Simulation summary

- tetragonal Ga2Pd8Te (P4/mmm), (101) slab: r2SCAN meta-GGA surface energy γ 1.2 J m-2
- Sc2BiTe (R-3m), (10-17) surface: r2SCAN+rVV10 surface energy γ 0.7 J m-2
- tetragonal Pd2YSi2 (I4/mmm): DFT (PBEsol) mass density 7.15 g/cm^3, formation energy ΔE_cp relative to the most competing phases -65 meV per atom, electronic DOS g(E_F) 0.47 per eV per atom
- Ca2Au2Hg (P4/mbm): r2SCAN+rVV10 net spin moment 0.0 Bohr magnetons per atom
- rhombohedral In2YS4 (R-3m): r2SCAN+rVV10 mass density 4.06 g/cm^3, formation energy ΔE_cp relative to the most competing phases 146 meV per atom, cohesion energy 4.34 eV/atom, electronic DOS g(E_F) 0.46 per eV per atom
- cubic V4Mn3GdO12 (Im-3): r2SCAN+U formation energy -2.5 eV/atom
- orthorhombic RhMgSi (Pnma): r2SCAN meta-GGA bulk modulus B 138 GPa
- tetragonal Zr4ScN5 (I4/m), (001) slab: PET-MAD, on structures that it relaxed and DFT didn't (remark: on (001), next to N and Zr) H2 dissociation barrier starting from the gas-phase molecule, with energies and relaxed structures from a machine-learned interatomic potential 0.71 eV, transition-state energy for H2 dissociation (MLIP energies and geometries) 0.71 eV, machine-learned force field (MLFF) energy of side-by-side H2 dissociation products at MLFF-optimized geometries 0.58 eV
- cubic Pb15TlSe16 (Im-3m): r2SCAN+rVV10 cell volume per atom 29 A^3/atom
- monoclinic AlInO3 (C2/m): HSE06 hybrid DFT calculated bandgap energy 4.3 eV
- TiTaSe (P4/nmm): optB86b-vdW mass density 9.31 g/cm^3, formation energy ΔE_cp relative to the most competing phases 32 meV per atom, electronic DOS g(E_F) 0.58 per eV per atom
- cubic Hf7Te (Fm-3m): r2SCAN meta-GGA proportion of the equilibrium crystal habit covered by {100} faces 22.2 %
- orthorhombic Sn3Mg7O2 (Cmmm): r2SCAN meta-GGA calculated bandgap energy 0.0 eV
- hexagonal AlTi2 (P6_3/mmc): r2SCAN meta-GGA bulk modulus B 122 GPa
- tetragonal PbBe2GeP4 (I-4): r2SCAN meta-GGA high-frequency dielectric constant ε_∞ (r2SCAN) 11.82
- monoclinic SrTeO3 (P2_1/c): HSE06 hybrid DFT N_v*K* (electrons, HSE06) 2.3, HSE06 conduction-band effective mass in the light-mass direction 0.82 m_0, HSE06 electron effective mass along the heaviest direction 4.37 m_0, minimum vertical separation between the two lowest conduction bands near the CBM (HSE06) 0.10 eV, assured Fermi surface complexity factor for electrons from HSE06 2.3, assured HSE06 electron DOS effective mass 2.21 m_0